DFT results

Task: estimate the DFT (r2SCAN) result for Mn2VAl (Fm-3m).
Answer: density ρ 5.62 g/cm3, energy above the lowest-energy combination of other phases -32 meV atom⁻¹, cohesive energy Ec 4.04 eV per atom and electronic DOS g(EF) 0.42 per eV per atom